{"compound": "Cu₃NbS₄ (copper niobium sulfide)", "space_group": "P4̄3m, #215", "system": "in the unit cell of Cu₃VS₄", "method": "G0W0+BSE", "binding energy E_b of the lowest-energy direct exciton [eV]": 0.378, "lowest bright exciton energy [eV]": 2.945, "BSE refractive index at 589 nm": 2.929}